First-principles data

monoclinic ZrO$_{2}$ [P2$_{1}$/c, #14], N-on-O substitution complexed with a La-on-Zr substitution ($\mathrm{N_{O}}$–$\mathrm{La_{Zr}}$), charge -1, spin 1/2, on the O site with 4 Zr at a mean 2.21 Å, about C1 symmetry, nucleus: La with 6 O at 2.24 to 2.46 Å and 1 N at 2.44 Å, part of the defect, 2.44 Å from the atom with the most spin by DFT-HSE06 (remark: this charge is never the stable one; the isotropic part lacks core polarization) -> principal ¹³⁹La hyperfine coupling of smallest magnitude 93.3 MHz, ¹³⁹La A-tensor principal component (intermediate in magnitude) 93.8 MHz, largest-magnitude principal value of the HFC tensor A(¹³⁹La) 301 MHz